DFT results

hybrid DFT (HSE06) predicts that Pb substituting for Al (site 4 of 4) in Al3P2As in P-4m2 (1 in 24) has a computed largest energy gap near the Fermi level of 1.036 eV and a computed energy gap between occupied and unoccupied states of 0.000 eV.

DFT (PBEsol) predicts that In$_{4}$Hf$_{3}$O$_{12}$ in P1 has a median of the optical transition energies of 8.065 eV.

SCAN+rVV10 predicts that the (100) surface of CsCNSe in Pnma (8.1 Å film) (remark: doubtful: it includes the strain energy of another functional's geometry) has a surface energy σ of 0.19 J m-2.

DFT (PBEsol) predicts that Rh$_{4}$Ni in C2/m has a net magnetic moment μ of 0.12 μ_B/atom.

DFT-LDA predicts that Mn$_{2}$FePtNi$_{4}$ in Cmmm (remark: doubtful: it includes the strain energy of another functional's geometry) has an energy of mixing ΔE$_{mix}$ (reference states: Mn$_{3}$PtNi$_{4}$ and Fe$_{3}$PtNi$_{4}$, both in space group Cmmm) of 25.65 meV per atom.

hybrid DFT (HSE06) predicts that a neutral Si-on-Pd antisite defect (3-fold site) in Ru$_{3}$PtPd$_{2}$Si$_{3}$ in Pm (36-atom cell) (remark: doubtful: the cell, or its vacuum, may be too small for this result) has a DOS near E$_{F}$ (about ±0.4 eV) of 0.403 states/eV per atom.

hybrid DFT (HSE06) predicts that LuAlH$_{4}$F$_{2}$ in I4/mmm has a computed bandgap of 3.95 eV.

DFT-LDA predicts that L12 TiPt3 in Pm-3m has a DOS near E$_{F}$ (about ±0.4 eV) of 0.839 states/eV per atom.

DFT (r2SCAN) gives a neutral Nb-site vacancy (site 4 of 4) in Ta$_{4}$Nb$_{4}$AsP$_{7}$ in Cm (32-atom cell) an average outward displacement of the defect's nearest neighbors of -0.015 Å and a largest host-atom relaxation distance of 0.061 Å.

HSEsol gives a Ti-for-Hf substitution in HfFeZn$_{4}$ in F$\bar{4}$3m (1 in 4) (remark: doubtful: a missing or small moment may come from starting with too little spin, or none) a computed largest energy gap near the Fermi level of 0.393 eV and a computed energy gap between occupied and unoccupied states of 0.393 eV.

DFT (r2SCAN) predicts that a K-for-Zr substitution in 1T-ZrTe$_{2}$ in P$\bar{3}$m1 (1 in 9) (remark: doubtful: it includes the strain energy of another functional's geometry) has a substitutional energy of 3.39 eV.

BEEF-vdW predicts that a (100) slab of GdPt$_{2}$Si$_{2}$ in P4/nmm (6.3 Å film) has a WF of 4.49 eV.

hybrid DFT (HSE06) gives a neutral Al vacancy in Ir7Al in Fm-3m (32-atom cell) (remark: doubtful) a DOS near E$_{F}$ (about ±0.4 eV) of 0.517 states/eV per atom.

HSE06+D3 gives HgI2 in I41/amd a computed smallest valence-to-conduction band gap at the same k-point of 2.243 eV. Experiment gives HgI2 (red tetragonal, P42/nmc) a band gap of 2.1 eV (300 K).

BEEF-vdW gives a (010) surface slab of MgZrNi$_{2}$ (about 10 Å thick (on the ordered crystal's own axes), with In for the outermost Mg) a DOS near E$_{F}$ (about ±0.2 eV) of 0.796 states/eV per atom.

DFT (PBEsol) predicts that a (101) slab of PdAuAl$_{4}$ in P4/mmm (13.7 Å film) has a surface energy σ of 1.27 J m-2.

DFT (r2SCAN) predicts that Ag$_{2}$AuGaF$_{6}$ in C2/m has an E$_{form}$ of -1.79 eV/atom.

rMS-RPBEl predicts that triclinic F₂MoO₈P₂W in P1̄, triclinic has a net magnetic moment μ of 0.08 μ_B/atom.

r2SCAN+D3(BJ) predicts that Sc6Cu5Zn in Cmmm (remark: doubtful: it includes the strain energy of another functional's geometry) has an E$_{form}$ of -0.30 eV/atom.

hybrid DFT (HSE06) gives a neutral H-site vacancy in Rb$_{2}$PdH$_{6}$ in Fm$\bar{3}$m (36-atom cell) a computed largest energy gap near the Fermi level of 1.857 eV, a computed energy gap between occupied and unoccupied states of 1.843 eV, a total spin moment m$_{s}$ of the cell of 1 μ_B and a max. atomic spin moment m$_{s}$ of 0.207 μ_B.

DFT (r2SCAN) predicts that In substituting for Al in LaYAl2 in P4/mmm (1 in 16) has a DOS near E$_{F}$ (about ±0.4 eV) of 0.464 states/eV per atom.

hybrid DFT (HSE06) gives a Hf-for-La substitution in La$_{2}$IrIn$_{8}$ in Cmmm (1 in 6) (remark: doubtful: it includes the strain energy of another functional's geometry) a substitutional energy of 2.06 eV.

rev-vdW-DF2 predicts that Nb$_{3}$TeSe in Fmm2 has an E$_{form}$ of -0.48 eV/atom.

GFN1-xTB (tight binding) predicts that a Te-for-Se substitution in TiNbSe in P4/nmm (1 in 8) has a DOS near E$_{F}$ (about ±0.4 eV) of 2.576 states/eV per atom.